the aqueous cleavage of the Ga-P bond of Ga(OH)2(H2O)-PH2 (a cluster model of GaP) by OH⁻, 1 further explicit water, etchant at 1 mol/L, hydrolysis; ωB97M-V/C-PCM//B3LYP-D4 (remark: this method missed its lab check; in ωB97M-V/SMD it lies below a neighboring minimum, so is no barrier from that side; includes the metal's uptake of water; the metal may hold too few waters; with so few waters the separated reactants lie too high, so the etchant seems too reactive); ΔG of TS2 vs. separated reactants (H transfer, 25 °C) -30.2 kJ/mol
the aqueous cleavage of the Si-Si bond of SiH2(SiH3)-SiH3 (a cluster model of silicon) by F⁻, 3 further explicit waters, etchant at 1 mol/L, associative path; DLPNO-CCSD(T)/CBS//B3LYP-D4 plus ωB97M-V/SMD solvation (remark: this method missed its lab check; no saddle was found, so a constrained structure stands in for it); G(TS2) − G(separated reactants) for the Si–Si bond-breaking step at 25 °C 107.3 kJ/mol
nucleophilic cleavage of the Si–Cl bond in Si(SiH3)3–Cl (a cluster model for Si following a halogen etch) by the F⁻ anion in aqueous media, explicit solvation by 3 further H2O, 1 mol dm⁻³ etchant, by an associative mechanism; r²SCAN-D4/SMD//B3LYP-D4 (remark: this method missed its lab check; no saddle was found, so a constrained structure stands in for it); free energy of the second transition state (Si–Cl bond breaking) relative to the isolated reactants at 25 °C 29.2 kJ/mol
the aqueous cleavage of the Si-N bond of Si(NH2)2(OH)-NHSiH3 (a cluster model of silicon nitride) by HO2⁻ (keeping its O-O bond), 3 further explicit waters, etchant at 1 mol/L, associative path; ωB97M-V/C-PCM//B3LYP-D4 (remark: this method missed its lab check; in ωB97M-V/SMD it lies below a neighboring minimum, so is no barrier from that side); ΔG of TS2 vs. separated reactants (H transfer, 25 °C) 38.7 kJ/mol
hydrolysis of the Ga–As bond in the GaAs cluster model Ga(OH)2(H2O)-AsH2 by H2O in aqueous solution, 2 extra explicit H2O, pure water, hydrolysis reaction; ωB97M-V/SMD//B3LYP-D4 (remark: this method missed its lab check; in ωB97M-V/SMD it lies below a neighboring minimum, so is no barrier from that side; includes the metal's uptake of water; the metal may hold too few waters); free energy of the second transition state (Ga–As bond breaking) relative to the isolated reactants at 25 °C 25.7 kJ/mol
HCl-induced splitting of Ge(SiH3)(OH)2-SiH3 (SiGe model cluster) at its Ge–Si bond under aqueous conditions, 3 more waters included explicitly, 1 mol dm⁻³ etchant with its components already associated, proceeds directly with no adduct; LC-ωPBE-D3(BJ)/SMD//B3LYP-D4 (remark: this method missed its lab check; in ωB97M-V/SMD it lies below a neighboring minimum, so is no barrier from that side); G_rel of the 2nd TS (2 H transfers, T = 25 °C, zero at isolated reactants) 140.1 kJ/mol
hydrolytic B-O cleavage of B(OH)2-OSi(OH)3 (a cluster representing borosilicate glass) by aqueous acid (H3O⁺), explicit solvation by 3 further H2O, 1 mol dm⁻³ etchant, by an associative mechanism; r²SCAN-D4/SMD//B3LYP-D4 (remark: this method missed its lab check; in ωB97M-V/SMD it lies below a neighboring minimum, so is no barrier from that side; probably too high, as the hydronium must stay beside the bond); ΔG of TS2 vs. separated reactants (H transfer, 25 °C) 55.8 kJ/mol
Ge-Ge bond cleavage in Ge(GeH3)F2-GeH3 (a cluster model of germanium) by OH⁻ in aqueous solution, explicit solvation by 3 further H2O, 1 mol dm⁻³ etchant, by an associative mechanism; ωB97M-V/C-PCM//B3LYP-D4 (remark: this method missed its lab check; no saddle was found, so a constrained structure stands in for it); G(TS2) − G(separated reactants) for the Ge–Ge bond-breaking step at 25 °C 41.5 kJ/mol
Si–Si bond-breaking reaction in H2O solution between the F⁻ anion and an edge Si(OH)F-Si unit of the H-saturated Si10 cage representing a silicon (100) facet, explicit solvation by 3 further H2O, 1 mol dm⁻³ etchant, by an associative mechanism; PBE0-D3(BJ)/SMD//B3LYP-D4 (remark: this method missed its lab check; no saddle was found, so a constrained structure stands in for it); G(TS2) − G(separated reactants) for the Si–Si bond-breaking step at 25 °C 29.2 kJ/mol
aqueous cleavage of the Si-Si bond of Si(SiH3)(CH3)(OH)-SiH3 (a cluster model of silicon with carbon) by water, microsolvated by 3 additional waters, in pure water, direct adduct-free channel; DLPNO-CCSD(T)/CBS//B3LYP-D4 plus ωB97M-V/SMD solvation (remark: this method missed its lab check; in ωB97M-V/SMD it lies below a neighboring minimum, so is no barrier from that side); G_rel of the 2nd TS (2 H transfers, T = 25 °C, zero at isolated reactants) 90.3 kJ/mol
the aqueous cleavage of the Si-N bond of Si(NH2)2(OH)-NH2 (a cluster model of silicon nitride) by water (helped by H3PO4), 3 further explicit waters, etchant at 1 mol/L, associative path; ωB97M-V/SMD//B3LYP-D4 (remark: this method missed its lab check; in ωB97M-V/SMD it lies below a neighboring minimum, so is no barrier from that side); G_rel of the 2nd TS (2 H transfers, T = 25 °C, zero at isolated reactants) -12.2 kJ/mol
hydrolytic cleavage in water of the silicon–bromine bond on a halogen-etched silicon surface modeled as a SiH2(SiH3)–Br cluster, +3 explicit H2O, pure H2O, associative; r²SCAN-D4/SMD//B3LYP-D4 (remark: this method missed its lab check; in ωB97M-V/SMD it lies below a neighboring minimum, so is no barrier from that side); ΔG‡ of the second TS (Si–Br scission with H transfer, 25 °C) measured from the separated reactants 3.2 kJ/mol
hydrolysis of the Ge–Si bond in the SiGe cluster model Ge(OH)2F-SiH3 by H2O in aqueous solution, +3 explicit H2O, pure H2O, associative; ωB97M-V/SMD//B3LYP-D4 (remark: this method missed its lab check; in ωB97M-V/SMD it lies below a neighboring minimum, so is no barrier from that side); free energy of the second transition state (Ge–Si bond breaking) relative to the isolated reactants at 25 °C 178.8 kJ/mol
the aqueous oxidation of the Ge-Ge bond of GeF3-GeH3 (a cluster model of germanium) by HO2⁻, 3 further explicit waters, etchant at 1 mol/L, multistep oxidation; ωB97M-V/C-PCM//B3LYP-D4 (remark: this method missed its lab check; in ωB97M-V/SMD it lies below a neighboring minimum, so is no barrier from that side); Gibbs free energy change ΔG on going from the separated reactants to the second TS (Ge–O bond formation) at 25 °C -53.7 kJ/mol; ΔG(isolated reactants → TS4 with 2 H transfers) at 25 °C -7.6 kJ/mol
Si–Si bond scission by OH⁻ in water for the silicon model cluster Si(OH)3–SiH3, no further explicit waters, etchant at 1 mol/L, associative path; ωB97M-V/SMD//B3LYP-D4 (remark: this method missed its lab check; in ωB97M-V/SMD it lies below a neighboring minimum, so is no barrier from that side; with so few waters the separated reactants lie too high, so the etchant seems too reactive); G(TS2) − G(separated reactants) for the Si–Si bond-breaking step at 25 °C -41.9 kJ/mol
hydrolytic Si–N scission by the acid H3O⁺(aq) in a Si(NH2)2F-NHSiH3 cluster representing silicon nitride, explicit solvation by 4 further H2O, 1 mol dm⁻³ etchant, by an associative mechanism; LC-ωPBE-D3(BJ)/SMD//B3LYP-D4 (remark: this method missed its lab check; in ωB97M-V/SMD it lies below a neighboring minimum, so is no barrier from that side); ΔG of TS2 vs. separated reactants (H transfer, 25 °C) -24.0 kJ/mol